Computed values

Q: What does B1WC give for ordered Ag2GeS2Te0.5Se0.5 (space group Cm) (remark: doubtful: it includes the strain energy of another functional's geometry)?
A: The energy of mixing ΔE_mix (reference states: Ag2GeS2Se and Ag2GeS2Te, both in space group Cmc21) is 3.368 meV per atom.